At the RPBE on r²SCAN geometries level, vacancy-assisted Na migration in vanadium aluminum carbide (V2AlC) (P6_3/mmc) (on the Al sublattice, in a pair with one Al vacancy) (remark: not checked against measurements) shows a vacancy–solute binding energy, positive for attraction of -0.06 eV.
According to transition-state theory on rev-vdW-DF2 with r²SCAN+rVV10's prefactor, a single Ir adatom on bare α-quartz SiO2(0001), closed by siloxane bridges (remark: the same calculation in r2SCAN+rVV10 missed its lab check on barriers) has an adatom hop rate per path along the easy diffusion direction at 25 °C of 1.1e-06 s⁻¹, an adatom hop rate per path along the easy diffusion direction at 100 °C of 0.0065 s⁻¹, an adatom hop rate per path along the easy diffusion direction at 250 °C of 130 s⁻¹ and an adatom hop rate per path along the easy diffusion direction at 400 °C of 32000 s⁻¹.
At the PBEsol on r²SCAN geometries level, an extra Ag atom in amorphous W64B20N16 (relaxed from the largest voids, mean over sites) (remark: the same calculation in r2SCAN missed its lab check; a learned potential made the glass; the glass settled further at some sites; other atoms move most in some hops; single hops understate the barrier to diffusion) shows a single-hop diffusion barrier, easiest hop of 2.37 eV and a saddle-point solution energy of the lowest-barrier hop vs. bulk Ag of 4.16 eV.
According to harmonic transition-state theory on RPBE//rev-vdW-DF2, the reaction Mo(cyclo[CCHCHCHCH])(Cp)* → Mo(Cp)* + cyclo[CCHCHCHCH]* on Mo/N-terminated β-Mo2N(001) (remark: an adsorbate's ring lies on the surface, and has nearly left its metal; the saddle has no imaginary mode on a rigid slab; the barrier may be too low, as DFT didn't follow the whole path; the barrier may be far too high, as the path may not begin at the reactant's lowest pose) has a log10 of the forward rate constant in s⁻¹ at 200 °C of 1.5, a log10 of the forward rate constant in s⁻¹ at 300 °C of 3.7 and a log10 of the forward rate constant in s⁻¹ at 400 °C of 5.2.
At the GGA-PBEsol level, NbAl3 (I4/mmm) (D022 structure, in shear on (001) along [110], other stresses relaxed) (remark: the same calculation in r2SCAN missed its lab check; in r2SCAN an instability sets in before the peak) shows an ideal shear strength (first maximum of the true stress) of 17.6 GPa.
At the r²SCAN+rVV10 level, the ligand transfer F* + AlH(CH3)2 → H* + AlF(CH3)2, which hands H to a top Al atom (originally bonded to 5 F) on amorphous AlF3 (surface unit cell of 1.39 nm²) (remark: this method missed its lab check on barriers; a higher saddle may lie on the way; a more strongly bound state lies off this path; one site of one small amorphous model; the barrier may be largely the molecule's release from another site) shows an overall energy barrier, desorption included (largest energy rise from any state to any later state) of 1.86 eV.
At the optB86b-vdW on r²SCAN geometries level, vacancy-assisted Cd migration in niobium carbide (NbC) (Fm-3m) (substitutional on the Nb site, paired with a Nb vacancy, chemical potentials limited by the elemental phases or spontaneous vacancy formation, competing compounds neglected) (remark: the same calculation in r2SCAN missed its lab check; an upper bound; diffusion in real samples may be far faster) shows an activation energy of diffusion with equilibrium vacancies, Nb-rich of 7.08 eV and an activation energy of diffusion with equilibrium vacancies, C-rich of 6.96 eV.
At the GGA-PBEsol level, random substitution of ruthenium by platinum in ruthenium (Ru) (P6_3/mmc) (c = 3.1/100 per lattice site) shows a typical nearest-neighbor distance d(Pt–Pt) of 3.72 Å, a typical shortest Pt–Ru distance for each Pt atom of 2.65 Å and a typical nearest-neighbor distance d(Ru–Ru) of 2.61 Å.
At the r2SCAN meta-GGA level, B on C's site next to N on C's site in C (Fd-3m) (charge -1, Cs symmetry, atom: the defect's N, with 2 C and 1 B as neighbours) shows an Einstein wavenumber ν̃_E in the stiffest direction with the remaining atoms held fixed of 959 cm-1, a middle principal Einstein frequency of the atom with the rest of the lattice held fixed of 946 cm-1 and a single-atom vibrational frequency in the softest direction with all other atoms frozen of 735 cm-1.
At the HSE06 ΔSCF on r²SCAN+rVV10 geometries level, a surface Hf atom (bonded to 4 O, and to O of the adsorbate; 0.9 Å below the adsorbate-free surface's top heavy atom) beside reacted HCOOH (split into CHO2 (on Hf) and H (on O)) on bare monoclinic HfO2(001) (coverage 0.95 per nm²) (remark: its lab check passed, but had no case like this; the surface is metastable, as it has a lower form; other products may be lower; less sure for a transition metal in a compound) shows a binding energy offset of the hafnium 4f7/2 photoemission peak from the substrate's own peak of 0.15 eV.
According to RPBE//rev-vdW-DF2, AlHI* → AlH* + I* on the Al-terminated D0₂₃ ZrAl3(110) surface has an activation barrier relative to the adsorbed reactant of 0.12 eV.
At the r²SCAN+rVV10 with HSE06 band edges level, the Ru_Zn defect in ordered Mg0.5Zn0.5Se (P-4m2) (alloy with ordered site occupancies) (remark: a further charge may be stable) shows a q_max (stable charge states) of 2 e and a lowest stable charge state of -1 e.